Computed values

LaScAl2O6 (P4/mmm), superlattice period 1 + 1 by r²SCAN -> formation energy -3.44 eV/atom
HfNbN2 (P-6m2) by GGA-PBE -> formation energy -1.39 eV/atom
HfZrSe2Te2 (C2/m), superlattice period 2 + 2 by r2SCAN+D3(BJ)-ATM (remark: doubtful: it includes the strain energy of another functional's geometry) -> formation energy -1.27 eV/atom
Na4SiGeO6 (Cm), superlattice period 1 + 1 by MACE-MPA-0 (machine-learned potential) -> formation energy -2.21 eV/atom
ordered NiSi0.25Ge0.75 (Pm) by GGA-PBEsol -> formation energy -0.42 eV/atom
MoWSi2C4 (P3m1), superlattice period 1 + 1 by PW91 -> formation energy 0.24 eV/atom
ordered SnS1.5Te0.5 (C2) by GGA-PBE -> formation energy -0.24 eV/atom
Hg2Zn2TeSSe2 (R3m), superlattice period 1 + 1 by r2SCAN+SOC (remark: doubtful: it includes the strain energy of another functional's geometry) -> formation energy -0.48 eV/atom
Pb2HfTiN4 (Cm), 1 + 1 superlattice by GGA-PBEsol -> formation energy -0.69 eV/atom
ordered PtGe0.5Si0.5 (Pmc2_1) by MACE-MPA-0 (machine-learned potential) -> formation energy -0.57 eV/atom
Sc2AlN3 (Immm) by TPSS (remark: doubtful: it includes the strain energy of another functional's geometry) -> formation energy -1.69 eV/atom
PtSeTe (P3m1) by LDA (remark: doubtful: it includes the strain energy of another functional's geometry) -> formation energy -0.41 eV/atom
CsKAl2F8 (P-4m2), superlattice period 2 + 2 by r²SCAN -> formation energy -3.53 eV/atom
ZnCdHg2S4 (P3m1), 2 + 2 superlattice by PET-OMat-S (machine-learned potential) -> formation energy -0.40 eV/atom
half-Heusler ZrNiGe by GGA-PBE (remark: doubtful: it includes the strain energy of another functional's geometry) -> formation energy -0.75 eV/atom
TaSb2 (C2/m) by r2SCAN+rVV10 (remark: doubtful: it includes the strain energy of another functional's geometry) -> formation energy -0.19 eV/atom
SrPbPI, 2D slab by LDA -> formation energy -1.00 eV/atom
In2AlGaO6 (R3), 1 + 1 superlattice by PW91 (remark: doubtful: it includes the strain energy of another functional's geometry) -> formation energy -1.97 eV/atom
LiAlPBr (P63mc) by MACE-MPA-0 (machine-learned potential) -> formation energy -0.30 eV/atom
BaCaAl4Pb2Si2 (P3m1), superlattice period 2 + 2 by GGA-PBE -> formation energy -0.14 eV/atom
Mo2As2O (R-3m) by LDA -> formation energy -0.25 eV/atom
FeCoSb2PS (Pm), superlattice period 2 + 2 by PET-OMat-S (machine-learned potential) -> formation energy -0.26 eV/atom
TiSe2 (I-42d) by SevenNet-l3i5 (machine-learned potential) -> formation energy -0.86 eV/atom
Nb2S2TeSe (R3m), superlattice period 1 + 1 by rev-vdW-DF2 -> formation energy -0.95 eV/atom